Within r²SCAN, ZrH (zirconium monohydride) (Pnma) is found to have a formation energy of -0.36 eV per atom.
Mn₃W₂Br₁₂ (P2/m) was studied in r²SCAN+U+rVV10, where its formation energy equals -0.90 eV per atom.
C2H6O2Se (P-1) was studied in r²SCAN+D4, where its formation energy equals -0.38 eV per atom.
GdZrN₂ (R-3m) was studied in PBE, where its formation energy equals -1.69 eV per atom.
In the lab, Fe2B (I4/mcm) shows a formation enthalpy of -17 kcal/mol (298 K). Within PBE, Fe₂B (iron hemiboride) (Fddd) is found to have a formation energy of -0.31 eV per atom.
Within PBE, TiMoP₂ (Imm2) is found to have a formation energy of -0.94 eV per atom.
Tl₆AsCl₃ (R-3c) was studied in r²SCAN+rVV10, where its formation energy equals -0.61 eV per atom.
Mn₃Cr₂S₆ (P-31m) was studied in r²SCAN+rVV10, where its formation energy equals -1.03 eV per atom.